Simulation summary

r²SCAN gives monoclinic Sr2C3 in C2/m a shear modulus of 21 GPa and a Young's modulus E of 58 GPa. r2SCAN+rVV10 predicts that hexagonal Mo3OsIr3 in P63/m has a heat of formation of -0.18 eV/atom. r²SCAN gives trigonal Cs4K3Ge13 in P3m1 an average volume per atom of 41.9 Å^3/atom. r²SCAN gives hexagonal Sc2Os3Ga in P63/mmc a heat of formation of -0.43 eV/atom. the study of a defect in HSE06 (with r2SCAN+rVV10's lattice and size correction) gives interstitial H in tetragonal HgBe3Te4 in I-42m a HSE06 donor ionization energy of 1.18 eV, a defect acceptor charge transition level (CTL) relative to EV from the HSE06 hybrid functional of 0.74 eV, a min(ET − EV, EC − ET) for the deepest defect level in HSE06 of 0.74 eV and an E_f(H_i⁺, EF = E_VBM) from HSE06 referenced to H2(g) of 1.30 eV. r²SCAN predicts that the (112) surface plane of tetragonal Hf2Ir2SnTe in P-4m2 (remark: on (112), C next to Hf, H to Hf and Ir) has a dissociative adsorption barrier of gas-phase CH4 (r2SCAN) of 0.25 eV, an Ea(CH4* dissociation, r2SCAN) of 0.56 eV and a r2SCAN transition-state energy for CH4 dissociation of 0.25 eV. r²SCAN gives monoclinic ScP2O2N3 in P21/c a calculated density of 3.54 g/cm³ and a cohesive energy of 5.62 eV/atom. r²SCAN predicts that monoclinic KTl3UO5 in Cm has an average volume per atom of 19.7 Å^3/atom. HSE predicts that ScS2 in P-1 has a theoretical electronic band gap of 2.47 eV. r²SCAN predicts that the (001) surface plane of tetragonal ScAl2Ge in I4/mmm has a specific surface energy of 1.28 J/m^2. r²SCAN gives the (20-1) surface plane of monoclinic Pd5Ge3 in C2/c a specific surface energy of 1.11 J/m^2. r²SCAN gives interstitial H in rhombohedral CoPt3As8 in R-3 a change in total magnetic moment of the cell on adding one H atom of 0.00 Bohr magnetons. r2SCAN+rVV10, against HSE06's band edges predicts that P substituting for S in rhombohedral TlLaS2 in R-3m has a donor depth below Ec of 2.40 eV, a dopant acceptor ionisation energy from the valence-band edge of 0.19 eV and a trap depth of the deepest defect level, relative to the nearest band edge of 0.19 eV. r2SCAN+rVV10 predicts that Ta4SiTe4 in P4/m (no spin) has a heat of formation of -0.56 eV/atom. r²SCAN predicts that La3GdW6O23S in P1 has a heat of formation of -2.77 eV/atom. HSE gives monoclinic Mg2ZnO3 in C2/c a theoretical electronic band gap of 4.57 eV.